First-principles data

With optB86b-vdW on r²SCAN geometries, we obtain for Mn in solid solution in ZrB2 (zirconium diboride) [P6/mmm, #191] (chemical potentials bounded by the elemental phases or spontaneous vacancy formation, competing compounds not considered) (remark: the same calculation in r2SCAN missed its lab check; may not be converged with the cell's size; this route is in doubt) an equilibrium activation energy of diffusion by Zr vacancies, from its most stable site (Zr-rich) of 10.57 eV and an equilibrium activation energy of diffusion by Zr vacancies, from its most stable site (B-rich) of 7.10 eV.